First-principles data

Compound, Space group, Case, Method, Remark, Surface energy [J m⁻²], measured
MgCdZn2O4, "P3m1, #156", "(11-20) facet, 8.3 Å film", LDA, doubtful: it includes the strain energy of another functional's geometry, 1.28, -
AuCuSn2, "P-3m1, #164", "(10-10) facet, 14.7 Å film", PBE+D3, doubtful: it includes the strain energy of another functional's geometry, 1.02, -
PtNiSi2, "Pmc2_1, #26", "(010) facet, 5.8 Å film", r²SCAN+rVV10, -, 2.45, -
LuAuGe, "P6_3mc, #186", "(11-20) facet, 4.4 Å film", PET-OMat-S (machine-learned potential), -, 1.09, -
PtNiGe2, "Pmc2_1, #26", "(010) facet, 18.2 Å film", SevenNet-0 (machine-learned potential), -, 1.21, -
zinc blende cadmium(II) sulfide, -, "(110) facet, 8.4 Å film", GGA-PBEsol, doubtful: it includes the strain energy of another functional's geometry, 0.42, -
Pt2GeSi, P21/m, "(010) surface, 5.5 Å film", PET-OMat-S (machine-learned potential), -, 1.16, -
MgZnO2, Cmmm, "(010) surface, 11.8 Å film", GGA-PBE, -, 3.05, -
NbSeBr, "F-43m, #216", "(001) facet, 10.3 Å film", GGA-PBE, doubtful: it includes the strain energy of another functional's geometry, 0.10, -
Sn3SeTe2, P-3m1, "(10-10) surface, 3.8 Å film", PET-OMAD-S (machine-learned potential), -, 0.54, -
hcp cobalt metal, "P6_3/mmc, #194", "(0001) facet, 10.1 Å film", MACE-MPA-0 (machine-learned potential), -, 2.27, "Co (β (HCP), P63/mmc): mean surface energy = 2.1 J/m²"
MgZn2S3, "Cm, #8", "(010) facet, 11.5 Å film", optB88-vdW, -, 0.74, -
ilmenite CdSnO3, R-3, "(11-20) surface, 8.2 Å film", GGA-PBEsol, -, 1.15, -
Ag2Ni3Sn2, "C2/m, #12", "(001) facet, 14.9 Å film", GGA-PBEsol, -, 1.23, -
LaAl2Ge2, P-3m1, "(11-20) surface, 6.5 Å film", GGA-PBE, -, 0.82, -
erbium orthotantalate, "I-4m2, #119", "(100) facet, 4.0 Å film", GGA-PBEsol, -, 0.56, -
Fe2CoMn, P4/mmm, "(110) surface, 5.9 Å film", GGA-PBEsol, -, 2.98, -
YScInN3, Imm2, "(010) surface, 4.7 Å film", r²SCAN+rVV10, doubtful: it includes the strain energy of another functional's geometry, 1.22, -
Mg6SiGe2, "Immm, #71", "(100) facet, 4.5 Å film", SevenNet-0+D3(BJ) (machine-learned potential), -, 0.97, -
PtCuAl3, P3m1, "(11-20) surface, 4.2 Å film", GGA-PBE, doubtful: it includes the strain energy of another functional's geometry, 1.20, -
CoPtNi, Imm2, "(010) surface, 3.6 Å film", PET-OMat-S (machine-learned potential), -, 2.19, -
wolframite-type indium orthotantalate, -, "(001) facet, 10.4 Å film", r²SCAN, -, 1.53, -
TiMoAl6, "C2/m, #12", "(010) facet, 3.8 Å film", EAM (force field), -, 1.13, -
rock-salt ScN, Fm-3m, "(001) surface, 13.4 Å film", GGA-PBEsol, -, 1.35, -
zirconium nickel stannide half-Heusler, -, "(110) facet, 6.4 Å film", GGA-PBEsol, -, 2.08, -
β-cuprous chloride, -, "(11-20) facet, 5.7 Å film", PBE+D3(BJ), doubtful: it includes the strain energy of another functional's geometry, 0.15, -
SnSiO4, P-421m, "(100) surface, 4.5 Å film", GGA-PBEsol, doubtful: it includes the strain energy of another functional's geometry, 0.84, -
fluorite-type lanthanum dihydride, "Fm-3m, #225", "(110) facet, 9.9 Å film", GGA-PBE, doubtful: it includes the strain energy of another functional's geometry, 0.85, -
K4HfCS6, "Imm2, #44", "(010) facet, 17.0 Å film", LDA, doubtful: it includes the strain energy of another functional's geometry, 0.30, -
copper germanium selenide, "Cc, #9", "(010) facet, 5.9 Å film", GGA-PBEsol, -, 0.37, -
hafnium zirconate, "P2_1, #4", "(100) facet, 15.1 Å film", GGA-PBE, doubtful: it includes the strain energy of another functional's geometry, 1.54, -
WMoSi4, "Cmme, #67", "(110) facet, 7.8 Å film", GGA-PBE, doubtful: it includes the strain energy of another functional's geometry, 2.45, -